Simulation summary

PBEsol run on rhombohedral AuFe (R3̄m), spins alternating (0001) planes finished: volume = 14.6 Å³/atom
PET-OMat-S+D3(BJ) (machine-learned potential) run on monoclinic AsITe (C2/m) finished: shear modulus (Hill average) = 5.93 GPa, Young's modulus (Hill average) = 16.21 GPa, Poisson's ratio (Hill average) = 0.367